First-principles data

[r2SCAN] KInSb3P (P2_1/m): r2SCAN-BTE κ_l ∥ a at 300 K = 1.81 W/mK, κ_ph(300 K) parallel to b from the Peierls–Boltzmann equation at the r²SCAN level = 4.30 W/mK, lattice thermal conductivity along the c axis at 300 K (BTE, r2SCAN) = 0.97 W/mK, phonon mean-free-path at a normalised accumulated thermal conductivity of 0.5 at 300 K (Peierls–Boltzmann equation, r²SCAN) = 25.4 nm, directionally averaged lattice thermal conductivity κ_l at 300 K for a monoisotopic composition (Peierls–Boltzmann equation, r2SCAN) = 2.37 W/mK, relative weight of four-phonon processes in the scattering of heat-conducting phonons at 300 K (r2SCAN Boltzmann transport) = 11.3 %
[r2SCAN] Sc5HfTi2N8 (P2/m): reflectance difference between polarizations at 555 nm = 1 points
[r2SCAN] VW6O12 (R-3): largest local moment = 1.86 μB, μ_0M = 0.00 T, energy by which FM order is favored over the best competing order = -10 meV per magnetic atom
[r2SCAN+rVV10] MgSnTe2 (P6_3mc): Δω = ω(compressed) − ω_0 of the highest Raman-active mode at 1% linear compression = 8.70 1/cm